Computed values

We ran r2SCAN on the (110) surface of Cu2InGaTe4 [I-4] and found that its γ_surf is 0.36 J/m2.